Computed values

When one Kr atom in non-crystalline HfAl2O5 (at one cell's bottleneck, in a ring of 4 Al, 2 Hf and 6 O atoms, centred 1.54 Å from the nearest atom of the undisturbed glass, closest contact Kr to O 2.54 Å) is calculated with r2SCAN+rVV10 (remark: a learned potential made the glass; bonds of the glass change; a lower path may be missing), the jump length across the barrier is 3.5 angstrom, the largest shift in position of a glass atom from before to after the hop is 1.5 angstrom, the ETS − E(shallower site) for that single hop at coarser settings is 1.76 eV and the ETS − E(deeper site) for that single hop at coarser settings is 2.11 eV.
We ran r2SCAN+rVV10 on one Ne atom in amorphous SiOCN with 11% H (modelled as Si40O40N18C10H14) (at one cell's bottleneck, in a ring of 8 Si, 2 C, 1 N and 5 O atoms, centred 2.07 Å from the nearest atom of the undisturbed glass, closest contact Ne to H 2.28 Å) (remark: the glass is a bond-switching model) and found that its jump length across the barrier is 8.4 angstrom, its largest shift in position of a glass atom from before to after the hop is 0.1 angstrom, its ETS − E(shallower site) for that single hop at coarser settings is 0.48 eV and its ETS − E(deeper site) for that single hop at coarser settings is 0.48 eV.
When one CH4 molecule in hydrogenated a-SiC containing 42 atom % H (Si40C44H60 supercell) (at one cell's bottleneck, in a ring of 9 Si and 9 C atoms, centred 1.29 Å from the nearest atom of the undisturbed glass, closest contact H to H 1.69 Å) is calculated with r2SCAN+rVV10 (remark: the glass is a bond-switching model), the jump length across the barrier is 6.3 angstrom, the largest shift in position of a glass atom from before to after the hop is 0.4 angstrom, the ETS − E(shallower site) for that single hop at coarser settings is 1.96 eV and the ETS − E(deeper site) for that single hop at coarser settings is 2.56 eV.